Computed values

When the reaction O-SiH3* + tBuOH → O-SiH2(OtBu)* + H2 (co-reactant's ligand exchange; following O-H* + SiH3(NiPr2) → O-SiH3* + HNiPr2; the grafted Si is bonded to one O of the surface) on (101)-oriented alpha-cristobalite SiO2 with a silanol number of 4.9 OH/nm2 (all single silanols) (A_cell = 1.63 nm²) is calculated with r²SCAN+rVV10, the vacuum-aligned highest occupied eigenvalue of the initial slab is -8.12 eV, the pre-reaction slab LUMO (vs. vacuum) is -1.52 eV and the Δμ⊥ per cell (TS minus unreacted surface, positive toward vacuum) is 0.45 e Å.

When a Zr atom (in Cl2Zr; bonded to 2 Cl, and to 3 O of the surface) of the adsorbed product of the step O-H* + O-ZrCl3* → (O)2ZrCl2* + HCl (earlier: ZrCl4 binds at O-H and loses Cl as HCl) on amorphous InGaZnO4 with 6.9 OH per nm² (coverage 0.86 per nm²) is calculated with r²SCAN ΔSCF on r²SCAN+rVV10 geometries (remark: its lab check passed, but had no case like this; one small patch, and a learned potential made the glass; the surface is metastable, as it has a lower form; its calibration, in a metal, may not carry over; the product may have lower forms; less sure for a transition metal in a compound), the EB(Zr 3d5/2) (adsorbate-free surface E_vac = 0, calibrated to one experimental line) is 185.88 eV.

When the Al(CH3)Cl2* → AlCl2* + CH3* step on Al-terminated D0₂₃ ZrAl3(110) is calculated with optB88-vdW//rev-vdW-DF2 (remark: this method puts whole depositions too far uphill), the surface reaction energy ΔE, each adsorbate in its own cell is 0.34 eV.

We ran LAK on r²SCAN geometries on an O atom (bonded to 1 In and 3 Zn; 2.59 Å from the defect) at interstitial H (charge -1; as H on metal; nearest metals Zn at 1.7 Å, Zn at 1.7 Å, Zn at 2.6 Å, In at 2.6 Å and In at 3.3 Å) in amorphous In-Zn oxide (In:Zn = 1:5) (remark: such values missed their lab check; a learned potential made the glass; usually not the lowest form at this charge) and found that its ¹⁷O quadrupole coupling C_Q (eQV_zz/h) is -2.62 MHz.

When a C atom (in C2H5Zn; bonded to 2 H, C and Zn) of reacted ZnEt2 (split into C2H5Zn (on Ge and O) and C2H5 (on Si)) on Si0.5Ge0.5(100) with every Si–Ge dimer saturated by OH (on Si) and H (on Ge), adjacent dimers in a row oppositely oriented (surface coverage 0.82 nm⁻²) is calculated with HSE06 ΔSCF on r²SCAN+rVV10 geometries (remark: not checked against measurements; one random arrangement of the alloy; other products may be lower), the ΔBE(C 1s) relative to C bonded to 2 H, C and Zn in gaseous ZnEt2 is -1.17 eV.

We ran rev-vdW-DF2 on surface-bound SiI3OCH3 on (210)-oriented HfSi (silicon termination, axial lengths b < c < a) (remark: an adsorbate has partly split; some starts fell apart, so it may be short-lived) and found that its shortest bond from adsorbate Si to surface Si is 2.78 Å, its smallest bond length between I of the adsorbate and Hf of the surface is 2.84 Å, its d(C–H) in the adsorbate is 1.10 Å, its d(C–O) in the adsorbate is 1.43 Å, its d(O–Si) in the adsorbate is 1.65 Å and its largest Si-I bond length inside the adsorbate is 3.12 Å.

When an O atom (neighbours Ga at 1.82 Å (which has 4 O), Zn at 2.03 Å (4 O), In at 2.11 Å (6 O)) in amorphous In-Ga-Zn oxide (In:Ga:Zn = 1:2:1) (defect-free, quenched sample 8, 1 eV broadening, energy scale calibrated to ZnO's measured peak) is calculated with r²SCAN with a full core hole (remark: such values missed their lab check; a learned potential made the glass), the rising-edge energy at 0.25 Mb in the O K-edge absorption spectrum is 531.86 eV, the intensity-weighted mean energy of the O K-edge absorption (528–548 eV) is 538.38 eV, the E_peak (O K-edge XAS, peak 1 of 3) is 533.6 eV, the photon energy of O K-edge absorption peak 2 of 3 is 537.6 eV and the E_peak (O K-edge absorption, peak 3 of 3) is 543.2 eV.

When an O atom (bonded to 3 Hf at 2.10 to 2.45 Å and 1 La at 2.29 Å; bonded to the added La; 3.2 Å into the monoclinic HfO2(010) from the electrode's outer plane) at La on Ti's site (1.0 Å outside the electrode's outer plane) in a stack of TiN(001)/HfO2(010)/TiN(001) heterostructure with HfO2 in the monoclinic phase is calculated with LAK ΔSCF on r²SCAN geometries (remark: atoms' shifts narrowly missed their lab check; one small model of the interface; the stack has a lower, rebuilt form; includes a wider rearrangement of the stack; the oxide's binding energies are probably too high), the Fermi-level-referenced O 1s binding energy (calibrated with one measured line) is 530.77 eV.

When substitutional antimony on the zinc site in cubic zinc(II) selenide (+1 charge state, excluding phonon scattering by free carriers) is calculated with HSE06 (partly with r²SCAN force constants) + T-matrix and Boltzmann transport (remark: the same calculation in r2SCAN missed its lab check on dopants that give free carriers; the defect's scattering is probably a little low; from a small supercell, whose images affect the defect strongly), the defect density required to reduce the lattice thermal conductivity by 10% at room temperature is 4.1e+18 cm⁻³ and the defect density required to reduce the lattice thermal conductivity by 50% at room temperature is 1.1e+20 cm⁻³.

We ran optB88-vdW//rev-vdW-DF2 on dissociation of H from adsorbed BHOC(CH3)(CHC(CH3)(O)), leaving BOC(CH3)(CHC(CH3)(O))* with H* also adsorbed, at Pt(111) (remark: the same calculation in rev-vdW-DF2 missed its lab check; the saddle has no imaginary mode on a rigid slab) and found that its Ea from the adsorbed reactant is 0.11 eV.

We ran HISS + one-dimensional multiphonon theory with HSE06 coupling on substitutional molybdenum on the zinc site in wurtzite zinc(II) oxide (P63mc, #186) (total magnetic moment 1 μB for q = +3 and 2 μB for q = +2) (remark: other routes probably dominate; the repulsion is overstated; such values missed their lab check badly, and real capture can be far faster) and found that its direct non-radiative multiphonon capture cross-section for holes at room temperature, defect initially in charge state +2 is 3.9e-23 cm².

When gaseous CoH(iPr-amd) (name: (N,N'-diisopropylacetamidinato)hydridocobalt) is calculated with ωB97M-V//ωB97X-D3(BJ), the weight of Co-centered 3d orbitals in the relaxed anion's excess-electron orbital is 69 %, the weight of Co-centered 4s orbitals in the relaxed anion's excess-electron orbital is 25 % and the r.m.s. radius of the attached electron's orbital in the geometry-optimised anion is 1.4 Å.

When an O atom (bonded to 1 In and 2 Ga; 3.90 Å from the defect) at interstitial H (charge +1; as a hydroxyl; nearest metals Ga at 2.4 Å, Zn at 2.5 Å, Ga at 2.7 Å, Zn at 2.8 Å and In at 2.9 Å) in a-In–Ga–Zn–O with cation ratio In:Ga:Zn = 1:1:2 is calculated with r²SCAN (remark: not checked against measurements; a learned potential made the glass; without the cell's charged background, about 0.2 eV higher per unit of positive charge; with the core hole its sign may differ), the initial-state O 1s core-level binding energy shift relative to the O average in the defect-free film is 0.47 eV and the initial-state chemical shift of the O 1s XPS binding energy from the same atom's defect-free value is 0.22 eV.

When the reaction Ir(EtCp)(cod)* + O* → Ir(EtCp)* + cyclo[CH(O)CH2CH2CHCHCH2CH2CH]* on Ir(111) precovered with 5.0 O per nm² (1.61 nm² cell, cod: 1,5-cyclooctadiene) is calculated with optB88-vdW//rev-vdW-DF2 (remark: the same calculation in rev-vdW-DF2 missed its lab check on clean surfaces' barriers; the clean surface's value is doubtful; DFT didn't follow the whole path; the clean surface's cell may differ in width; it binds differently on the clean surface), the change in transition-state energy from the clean surface, with both energies relative to the gas is 1.86 eV.

We ran r²SCAN on interstitial Rh in amorphous Zn2SiO4 (charge state q = +1, arithmetic mean over cells) (remark: a learned potential made the glass) and found that its QTAIM charge of Rh at the start of migration is 0.58 e, its net spin moment at the initial site of the migration path is 0.0 Bohr magnetons, its nearest-neighbor distance of Rh in the initial state of migration is 2.05 Å and its glass strain energy at the initial minimum of the migration path is 2.15 eV.

We ran optB88-vdW//rev-vdW-DF2 on the reaction HCOOH* + O* → HCOO* + OH* on Ru(0001) precovered with 5.9 O per nm² (1.02 nm² cell) (remark: the same calculation in rev-vdW-DF2 missed its lab check on clean surfaces' barriers) and found that its activation energy relative to the separately adsorbed reactants is 0.30 eV, its reverse barrier referenced to the products adsorbed separately is 0.63 eV and its change in transition-state energy from the clean surface, with both energies relative to the gas is 0.37 eV.